Task: estimate the r2SCAN on HSE06 geometries result for the Ni interstitial in 4H-SiC (4H polytype, charge +1, spin 1/2, about Cs symmetry, nucleus: Ni with 4 C at 1.90 to 2.07 Å and 6 Si at 2.22 to 2.37 Å, part of the defect and with the most spin) (remark: transition-metal guests' couplings missed their lab check; much of the isotropic part may be the PAW potential's error; the orbital term is left out, and may be large).
Answer: A_iso(⁶¹Ni) 31.8 MHz